Calculated properties

Na2Cd3S4 (space group P-43m), Sr substituting for Na (site 2 of 2), 1 in 8 by GGA-PBEsol → substitution energy -1.0 eV
palladium chromium oxide PdCrO₂ (space group C2/m), neutral Va_O center, 32 atoms per supercell, pure elements as reference by r²SCAN (remark: doubtful: it includes the strain energy of another functional's geometry) → formation energy 4.3 eV
indium aluminum oxide InAlO₃ (space group C2/m), (100) facet, 12.6 Å slab by GGA-PBEsol → mean distance to the closest neighbouring atom 1.854 angstrom, slab thickness d between the centres of the outermost atoms 10.47 angstrom, minimum interatomic distance 1.759 angstrom
tantalum tungsten molybdenum nitride TaW₂MoN₄ (space group Amm2), C_N center (next to 2 Ta and 4 W), doped with 12.5% carbon by r²SCAN → mean density of states in a window of roughly ±0.4 eV centred on E_F 0.390 states/eV per atom
wurtzite MgTe (space group P63mc), P substituting for Te, 1 in 18 by GGA-PBEsol → unit-cell edge length a 4.535 angstrom, length of lattice vector c 7.375 angstrom, average distance from the impurity site to the 4 nearest atoms 2.487 angstrom, ΔV/V (per-atom volumes) -1.725 %
titanium silicide TiSi₂, (001) surface slab, ≈9-Å-thick layer by GGA-PBEsol → work function φ 3.7 eV
tin nitride Sn₃N₄ (space group P31c), neutral Va_N center (site 1 of 4), cell size N_atoms = 28 by LDA (remark: doubtful) → net spin magnetic moment per cell 0.006 μ_B, maximum local spin moment 0.001 μ_B
PbPTe₃, isolated sheet by r²SCAN → E_vac − E_CBM 4.0 eV
Ni-Fe-Co compound NiFe₂Co (space group P6̄m2) by WC → mean density of states in a window of roughly ±0.4 eV centred on E_F 1.285 states/eV per atom, spin polarization ratio near the Fermi energy -37.64 %, maximum local spin moment 2.402 μ_B
MoCo3 (space group Pm-3m), (111) surface, 4.1 Å film by r²SCAN (remark: doubtful) → mean density of states in a window of roughly ±0.2 eV centred on E_F 0.886 states/eV per atom, spin polarization ratio near the Fermi energy -35.69 %, maximum local spin moment 1.234 μ_B
magnesium aluminum boride MgAlB₄ (space group Immm), neutral Va_Mg center, cell size N_atoms = 24 by LDA → mean density of states in a window of roughly ±0.4 eV centred on E_F 0.201 states/eV per atom
HfZrO4 (space group Pc), Cu substituting for Zr, 1 in 4 by GGA-PBEsol → substitution energy 11.6 eV